DFT results

[PBE+U] MgEuLaCu11 (Pmc2_1): E_f = -0.08 eV/atom
[SevenNet-l3i5 (machine-learned potential)] Sn3Ge5 (P3m1): E_f = 0.05 eV/atom
[DFT-PBE] HgGaSe2 (I-42m): E_f = -0.26 eV/atom
[DFT-PBEsol] ScAl3O6 (R-3): E_f = -3.22 eV/atom
[DFT-r2SCAN] TaHfC2 (P63mc) (remark: doubtful: it includes the strain energy of another functional's geometry): E_f = -0.46 eV/atom
[DFT-PBEsol] NbSi3C2Ge2 (P3m1): E_f = 0.11 eV/atom
[DFT-PBEsol] AuCoO2 (R-3m): E_f = -0.81 eV/atom
[PBE+U] Ba3Cr4O9 (R-3): E_f = -2.55 eV/atom
[vdW-DF] ordered SnS0.25Se0.75 (P4/mmm): E_f = -0.53 eV/atom
[PET-OMAD-S+D3(BJ) (machine-learned potential)] In2GaSb2As (Imm2): E_f = -0.04 eV/atom
[DFT (LDA)] anatase-type zirconia (I4_1/amd) (remark: doubtful: it includes the strain energy of another functional's geometry): E_f = -3.74 eV/atom [measured: ZrO2 (phase not stated): formation enthalpy = -1090 kJ/mol (298 K)]
[DFT-PBE] Ge2InScTe5 (P3m1) (remark: doubtful: it includes the strain energy of another functional's geometry): E_f = -0.42 eV/atom